First-principles data

compound; case; functional; remark; 0/-1 trap level above the Si₀.₅Ge₀.₅ valence band edge [eV]; CTL (0/-1) depth below the Si₀.₅Ge₀.₅ CBM [eV]; trap energy E_T − E_V for the 0/-1 transition, referenced to the Si valence band [eV]; energy from the 0/-1 defect level up to the conduction band minimum of silicon [eV]
near-interface Ge vacancy in a pseudomorphic Si₀.₅Ge₀.₅/Si(001) heterostructure; at a depth of 7.7 Å in the Si₀.₅Ge₀.₅ from interface 1, with 3 Ge + 1 Si as nearest neighbors; HSE06; "one site in one model; a nearby site is lower; a lower state of another sort isn't counted; this method missed its lab check"; 0.28; 0.45; 0.80; 0.33